First-principles data

| Compound | Space group | System | Theory | Remark | top zone-centre optical mode [cm⁻¹] |
|---|---|---|---|---|---|
| Ru | - | +3% uniaxial strain along [0001] | PBEsol | without LO-TO splitting | 222 |
| Fe5Ru | C2/m | - | MACE-MPA-0 (machine-learned potential) | without LO-TO splitting | 247 |
| Al₂Cd₂Se₃Te₂ | P3̄m1 | on the lattice of Mg2Al2Se3Te2 | rVV10 | without LO-TO splitting | 444 |
| TiWAlC | P-3m1 | - | PBEsol | without LO-TO splitting | 690 |